Calculated properties

| Compound | System | Functional | Remark | Transition level above valence band of In0.5Ga0.5As (-2/-3) [eV] | Transition level below conduction band of In0.5Ga0.5As (-2/-3) [eV] | Transition level above valence band of amorphous Al2O3 (-2/-3) [eV] | Transition level below conduction band of amorphous Al2O3 (-2/-3) [eV] |
|---|---|---|---|---|---|---|---|
| As-vacancy defect near the Al2O3–In0.5Ga0.5As(001) (cation-terminated) interface | in In0.5Ga0.5As, 7.9 Å from Al2O3/In0.5Ga0.5As interface 2, lower cation-terminated In0.5Ga0.5As(001) face, site coordinated by 2 Ga and 2 In | HSE | one site in one model; one charge is only metastable; the defect moves or rebonds away from this site; includes a wider rearrangement of the stack; not converged with the cell's size; this method missed its lab check | 0.98 | -0.46 | 2.87 | 2.57 |